Computed values

compound & space group & case & functional & remark & solute-vacancy binding energy (positive if they attract) [eV] \\
\hline
NiSi2 & Fm-3m & Zn migration by the vacancy mechanism, on Si's site, paired with a vacancy of Si & PBEsol on r²SCAN geometries & not checked against measurements & -0.16 \\
orthorhombic molybdenum mononitride & Pnma & gallium diffusion by exchange with a vacancy, Mo-site substitution plus Mo vacancy, b < c < a cell convention & r2SCAN & not checked against measurements; the perfect host can distort, which makes this less sure; a structure wasn't relaxed in its final electronic state & 0.70 \\